DFT results

Crystal & Symmetry & Case & Functional & Remark & Result \\
\hline
monoclinic ordered TaWS0.5Se3.5 & Pm & neutral Se vacancy (V_Se) (site 7 of 7), 24-atom cell & r2SCAN+rVV10+SOC & - & near-Fermi-level density of states (DOS, window half-width ≈ 0.4 eV) 0.426 states/eV per atom \\
monoclinic V5Pd7 & C2/m & - & LDA & - & near-Fermi-level density of states (DOS, window half-width ≈ 0.4 eV) 1.017 states/eV per atom \\
monoclinic ordered BaPt3Sn0.5Ge0.5 & C2/m & neutral Pt vacancy (V_Pt) (site 1 of 2), 30-atom cell & PBEsol & - & near-Fermi-level density of states (DOS, window half-width ≈ 0.4 eV) 0.384 states/eV per atom \\
MgPtNiAl & F-43m & - & r²SCAN & - & near-Fermi-level density of states (DOS, window half-width ≈ 0.4 eV) 0.486 states/eV per atom \\
CoPdSi & P4/nmm & neutral Si vacancy, 24-atom cell & LDA & - & near-Fermi-level density of states (DOS, window half-width ≈ 0.4 eV) 0.911 states/eV per atom; degree of spin polarisation around EF -29.98 %; net spin magnetisation per cell 4.785 μB; max. atomic spin moment ms 1.079 μB \\
tetragonal Pt2Pd9Cu & P4/mmm & Cd-for-Pd substitution (Cd_Pd) (site 4 of 4), 11.1% Cd & vdW-DF3-opt2 & - & near-Fermi-level density of states (DOS, window half-width ≈ 0.4 eV) 1.268 states/eV per atom \\
rhombohedral La3GaO & R-3m & - & r²SCAN & - & near-Fermi-level density of states (DOS, window half-width ≈ 0.4 eV) 0.658 states/eV per atom \\
cubic ScVF6 & Fm-3m & neutral Sc antisite on the vanadium site (Sc_V), 32-atom cell & TM & doubtful: the cells may be in different spin or electronic states, so their differences needn't come from the stated change & near-Fermi-level density of states (DOS, window half-width ≈ 0.4 eV) 0.329 states/eV per atom \\
HfZr4TiSi4 & P4/m & neutral Zr vacancy, 30-atom cell & SCAN+rVV10 & - & near-Fermi-level density of states (DOS, window half-width ≈ 0.4 eV) 0.738 states/eV per atom \\
tetragonal Yb2CdS4 & I41/amd & Bi-for-Cd substitution (Bi_Cd), 1 in 4 & LDA & doubtful & near-Fermi-level density of states (DOS, window half-width ≈ 0.4 eV) 0.150 states/eV per atom \\
triclinic Pd5Al2 & P-1 & neutral Al vacancy (V_Al), 28-atom cell & HSE06 & - & near-Fermi-level density of states (DOS, window half-width ≈ 0.4 eV) 0.293 states/eV per atom \\
tetragonal Ti3Si2 & P4/mbm & W-for-Ti substitution (W_Ti) (4-fold site), 1 in 18 & HISS & - & near-Fermi-level density of states (DOS, window half-width ≈ 0.4 eV) 0.469 states/eV per atom \\
tetragonal Y5ScCu4 & P4/mmm & neutral Cu vacancy (V_Cu) (site 1 of 2), 40-atom cell & r2SCAN+SOC & - & near-Fermi-level density of states (DOS, window half-width ≈ 0.4 eV) 0.932 states/eV per atom \\
Ca2Pt3CuAl4 & P-4m2 & neutral Ca-on-Pt antisite (5-fold site), 30-atom cell & r2SCAN+SOC & - & near-Fermi-level density of states (DOS, window half-width ≈ 0.4 eV) 0.440 states/eV per atom \\
trigonal Ba3ScSn2O9 & P-3m1 & C-for-O substitution (C_O) (next to 2 Sn), 1 in 18 & r²SCAN & doubtful: the average over energy may be far from the value at the Fermi level itself, and can even change the other way & near-Fermi-level density of states (DOS, window half-width ≈ 0.4 eV) 0.218 states/eV per atom \\
Mg6ZnAl & C2/m & neutral Mg vacancy (next to 2 Al, 8 Mg and 2 Zn), 32-atom cell & HSE06 & - & near-Fermi-level density of states (DOS, window half-width ≈ 0.4 eV) 0.315 states/eV per atom \\
CsCl-type cobalt aluminide & - & Hf-for-Al substitution (Hf_Al), 6.25% Hf & HSE06 & - & near-Fermi-level density of states (DOS, window half-width ≈ 0.4 eV) 0.342 states/eV per atom \\
trigonal MnFe2Co2 & P3m1 & - & r²SCAN & - & near-Fermi-level density of states (DOS, window half-width ≈ 0.4 eV) 1.235 states/eV per atom; degree of spin polarisation around EF -35.93 %; max. atomic spin moment ms 2.786 μB \\
monoclinic GaAlNAs & Cm & B-for-Ga substitution (B_Ga) (next to 3 N), 1 in 9 & LDA & - & near-Fermi-level density of states (DOS, window half-width ≈ 0.4 eV) 0.059 states/eV per atom \\
orthorhombic CuPS & Pnma & neutral S antisite on the P site (S_P), 24-atom cell & r²SCAN & - & near-Fermi-level density of states (DOS, window half-width ≈ 0.4 eV) 0.102 states/eV per atom \\
La3Pt4Ge2 & C2/m & neutral La vacancy (site 1 of 2), 27-atom cell & HSE06 & doubtful: the cell's symmetry or starting geometry may have kept it from a lower structure & near-Fermi-level density of states (DOS, window half-width ≈ 0.4 eV) 0.511 states/eV per atom \\
trigonal Sr3ScTi2O9 & P-3m1 & La-for-Sr substitution (La_Sr) (site 2 of 2), 1 in 6 & r²SCAN & - & near-Fermi-level density of states (DOS, window half-width ≈ 0.4 eV) 0.347 states/eV per atom \\
monoclinic HfPt2NiSi4 & Pm & Ag-for-Pt substitution (Ag_Pt) (9-fold site), 1 in 8 & PBEsol & - & near-Fermi-level density of states (DOS, window half-width ≈ 0.4 eV) 0.364 states/eV per atom \\
A15 triniobium aluminide & - & Re-for-Nb substitution (Re_Nb), 1 in 24 & HISS & doubtful: the cell isn't fully relaxed & near-Fermi-level density of states (DOS, window half-width ≈ 0.4 eV) 0.778 states/eV per atom \\